DFT results

[r²SCAN0] B1 LuN, at the r2SCAN geometry: calculated band-gap energy = 1.78 eV; vs measured: band gap 1.6 eV (rock-salt)